{"formula": "beta-Si3N4", "sg": "P63/m", "case": "vacancy of N next to interstitial H, charge +1, spin 1/2, on the N site with 3 Si at a mean 1.73 Å, about Cs symmetry, nucleus: N with 3 Si at 1.71 to 1.74 Å, 3.8 Å from the atom with the most spin, mean of 2 alike", "xc": "DD-PBE0 on HSE06 geometries", "remark": "this charge is never the stable one", "¹⁴N Fermi contact hyperfine constant [MHz]": 7.80, "¹⁴N dipolar HFCC A_dip (A∥ = A_iso + 2A_dip) [MHz]": 1.29, "¹⁴N NQCC [MHz]": -2.22, "Voronoi spin population of the atom [electrons]": 0.023}
{"formula": "amorphous InGaZnO4 of low density (5.24 g/cm³)", "case": "O atom (bonded to 1 In and 2 Ga; 3.07 Å from the defect) at interstitial H (charge -1; as H on metal; nearest metals In at 1.8 Å, In at 1.9 Å, Zn at 2.6 Å, Ga at 2.8 Å and In at 3.4 Å)", "xc": "LAK on r2SCAN geometries", "remark": "such values missed their lab check; a learned potential made the glass; usually not the lowest form at this charge; includes a lasting rearrangement of the glass; the sign means little, as η is near 1", "electric quadrupole coupling constant C_Q of the O-17 nucleus [MHz]": -4.60}